First-principles data

r²SCAN gives a neutral S vacancy in Li4Zr3S8 (space group R-3m) (S-rich) a defect formation energy of 2.32 eV.
r²SCAN+rVV10 gives Sr3Ir (space group Pnma) an energy of formation of -0.14 eV/atom.